First-principles data

ordered SrNi2Mg2.5Zn0.5 in Cmmm; DFT-r2SCAN (remark: doubtful: the cell and its end members may not have kept one structure); energy of mixing from SrNi2Zn3 and SrNi2Mg3 in the P6/mmm structure -0.889 meV/atom